DFT results

CeMnGe in No. 129; HSEsol; D(E) averaged from about 0.4 eV below to about 0.4 eV above E$_F$: 0.731 states/eV per atom
InAl$_4$N$_2$As$_3$ in No. 160; PET-OMat-S (machine-learned potential) (remark: without LO-TO splitting); ω$_{max}$(Γ): 684 cm^-1
TiZrWN$_3$ in No. 174; r²SCAN+SOC; atomic volume: 11 Å³/atom
SrCu$_2$O$_2$ in No. 141, +2% [001] uniaxial strain; r2SCAN; strain energy E$_s$: 2.436 meV/atom; stress along the uniaxial loading direction (positive for tension): 2.614 GPa
In3PO7 in R3m; PET-OMat-S (machine-learned potential); isotropic shear modulus μ (Hill approximation): 25.45 GPa; polycrystalline Young's modulus (Hill): 70.75 GPa; elastic constant C$_{11}$: 119.3 GPa; elastic constant C$_{12}$: 83.40 GPa; elastic constant C$_{13}$: 106.5 GPa; elastic constant C$_{33}$: 190.5 GPa
LuTaN$_2$O in No. 26; DD-RSH-CAM; theoretical direct band gap: 3.333 eV
Mo$_2$CoB$_2$ in No. 71, under biaxial strain of +1% in the (001) plane; r2SCAN; D(E) averaged from about 0.2 eV below to about 0.2 eV above E$_F$: 0.522 states/eV per atom; strain energy E$_s$: 4.116 meV/atom; mean biaxial stress (tension positive): 6.410 GPa
MgRhZn in P-62m; BLYP; D(E) averaged from about 0.2 eV below to about 0.2 eV above E$_F$: 0.358 states/eV per atom
ThSi2-type YSi$_2$ in No. 141, -3% [100] uniaxial strain; PBEsol; frequency of the lowest Γ-point optical mode (negative values denote imaginary frequencies): 97.78 cm^-1
Ti$_3$Pt$_4$ in No. 139, +1.6% [100] uniaxial strain; BEEF-vdW; D(E) averaged from about 0.2 eV below to about 0.2 eV above E$_F$: 0.859 states/eV per atom; strain energy E$_s$: 0.731 meV/atom; stress along the uniaxial loading direction (positive for tension): 0.943 GPa
B1 GaN; HSE06; theoretical direct band gap: 4.113 eV [expt.: GaN (wurtzite, P63mc): band gap = 3.4 eV (at Γ)]
CdTlAs$_3$O$_6$ in No. 146; LDA; atomic volume: 18 Å³/atom
Hf2SnS6 in C2/m; HSE06+D3(BJ); theoretical VBM–CBM gap: 1.3 eV
Mg$_2$Zn$_2$S$_3$Te in No. 160, +1.5% biaxial strain in (0001), no Poisson relaxation; SevenNet-l3i5 (machine-learned potential); frequency of the lowest Γ-point optical mode (negative values denote imaginary frequencies): 36.98 cm^-1
rutile SnO2 in P42/mnm, +1.6% uniaxial strain along [110]; AM05; strain energy E$_s$: 2.803 meV/atom; stress along the uniaxial loading direction (positive for tension): 4.911 GPa
CSi$_3$ in No. 59; GFN1-xTB (tight binding); frequency of the lowest Γ-point optical mode (negative values denote imaginary frequencies): 123.7 cm^-1